[DFT (r2SCAN)] LaOsN3 (R-3c): volume = 12.1 Å³ per atom